Formula, System, Theory, Remark, Shortest S-Al distance from the solute [Å], Shortest S-Sc distance from the solute [Å], Shortest S-N distance from the solute [Å], Bader charge of the S solute [e], Voronoi volume of the S solute [Å³]
interfacial S replacing Sc in the CSL-matched Al3Sc(111)/AlN(000-1) interface with N-terminated wurtzite AlN, "most stable site, solute coverage 1 atom per 1.16 nm², 4:13 coincidence cell, 13.9° rotation, AlN strained 3.2% and 3.2%", r2SCAN meta-GGA, "an idealized interface, with no sites tried inside the AlN", 2.25, 2.49, 2.96, -1.58, 20.2